First-principles data

compound & symmetry & system & functional & remark & result & lab value \\
\hline
zinc blende SnC(110) surface & - & H-capped slab of thickness 7.1 Å & GGA-PBEsol & - & ionization energy 4.56 eV & - \\
HfSn$_{3}$Ge$_{2}$Si$_{2}$O$_{16}$ & P1 & - & GGA-PBEsol & - & calculated band gap 2.97 eV & - \\
ReO3-type AlF$_{3}$ & - & neutral aluminum vacancy (VAl), simulation box of 32 atoms & PBEsol+D3(BJ) & - & net μ$_{spin}$ per cell 3 Bohr magnetons; highest spin moment of any atom 0.396 Bohr magnetons & - \\
ZrGeSi$_{2}$N$_{4}$O$_{2}$ & P1 & - & GGA-PBE & - & heat of formation -1.40 eV atom⁻¹ & - \\
niobium carbide (NbC) & - & thin (0001)-oriented layer, approx. thickness 9 Å, Al instead of the outermost Nb & GGA-PBE & - & electron work function 4.96 eV & - \\
gallium phosphide (GaP) & - & (110) slab, 7.7 Å thin film & PBE+D3(BJ) & - & conduction band minimum below the vacuum level 4.12 eV & electron affinity 3.45 eV (single crystal, (110) face, cleaved surface, approximate preliminary value, photoemission) \\
In$_{2}$SbAs & P$\bar{4}$m2 & - & rSCAN & doubtful: it includes the strain energy of another functional's geometry & ΔE$_{mix}$ vs. F$\bar{4}$3m InSb and F$\bar{4}$3m InAs 24.84 meV/atom & - \\
Ti$_{2}$HfCN$_{2}$(10$\bar{1}$0) surface & P$\bar{3}$m1 & 10.7 Å thin film & GGA-PBEsol & - & calculated band gap 0.00 eV & - \\